Computed values

HSE06 hybrid DFT predicts that Cd on Ga's site next to Mn on Ga's site in wurtzite GaN (P63mc) (charge 0, spin 3/2, about Cs symmetry, nucleus: Ga with 4 N at 1.94 to 1.97 Å, 3.17 Å from the atom with the most spin, mean of 2 alike) has a ⁶⁹Ga quadrupolar coupling constant CQ of 7.58 MHz, an asymmetry parameter η of 0.47, a Voronoi spin population of the atom of 0.006 electrons, a net s-electron spin within the atom's projector augmented-wave sphere of 0.002 electrons and an atomic p spin population ρp (PAW sphere) of 0.003 electrons. r2SCAN on HSE06 geometries predicts that Tc on Ga's site in β-Ga2O3 (C2/m) (charge +3, spin 1/2, on the Ga site with 4 O at a mean 1.84 Å, about Cs symmetry, nucleus: Ga with 6 O at 1.87 to 2.18 Å, 3.35 Å from the atom with the most spin) has a ⁶⁹Ga quadrupolar coupling constant CQ of 8.07 MHz and a Voronoi spin population of the atom of 0.002 electrons.